| Formula | Symmetry | Case | Theory | Remark | Result |
|---|---|---|---|---|---|
| Ta3NbW2Cu2 intermetallic | Pmm2 | - | HSE12s | - | density of states within about 0.2 eV of the Fermi level 0.770 states/eV per atom |
| body-centered cubic columbium | - | ε_biax = +1.6% in the (110) plane, all other strains zero | PBEsol | - | density of states within about 0.2 eV of the Fermi level 1.571 states/eV per atom; mean Fermi velocity 5.441 10⁵ m/s; energy relative to the unstrained cell 9.807 meV/atom; mean in-plane stress, positive in tension 5.846 GPa |
| AgAl | Pm-3m | on the lattice of AgIn | PBEsol | - | density of states within about 0.2 eV of the Fermi level 0.453 states/eV per atom; mean Fermi velocity 10.18 10⁵ m/s |
| Ir7Sn | Fm-3m | +0.8% uniaxial strain along [110] | MVS | - | density of states within about 0.2 eV of the Fermi level 0.653 states/eV per atom |
| Mn5In | Cmmm | -2% uniaxial strain along [010] | PBEsol | - | density of states within about 0.2 eV of the Fermi level 0.996 states/eV per atom; spin polarisation near the Fermi level 2.55 %; largest spin moment on one atom 3.063 μB; energy relative to the unstrained cell 2.021 meV/atom; uniaxial stress, positive in tension -2.578 GPa |
| Pd2PtAuZn | Cmcm | - | TASK | - | density of states within about 0.2 eV of the Fermi level 0.511 states/eV per atom |
| CeRu2Sb2 (cerium ruthenium antimonide) | I4/mmm | - | LDA | - | density of states within about 0.2 eV of the Fermi level 2.079 states/eV per atom; spin polarisation near the Fermi level 65.53 %; largest spin moment on one atom 0.671 μB |
| PdAgSn | P4/nmm | - | PBEsol+SOC | - | density of states within about 0.2 eV of the Fermi level 0.424 states/eV per atom |
| CaIrAl4Si2 (calcium iridium aluminum silicide) | P4/mmm | - | SCAN | - | density of states within about 0.2 eV of the Fermi level 0.177 states/eV per atom |
| LiSmAg2P2 (lithium samarium silver phosphide) | P-3m1 | - | BEEF-vdW | - | density of states within about 0.2 eV of the Fermi level 1.330 states/eV per atom; spin polarisation near the Fermi level 84.01 %; largest spin moment on one atom 5.340 μB |
| WPd4 | I4/m | - | PBEsol | doubtful: the average over energy may be far from the value at the Fermi level itself, and can even change the other way | density of states within about 0.2 eV of the Fermi level 0.746 states/eV per atom |
| Ni2Cu2InBi intermetallic | P-6m2 | - | PBEsol | - | density of states within about 0.2 eV of the Fermi level 0.303 states/eV per atom |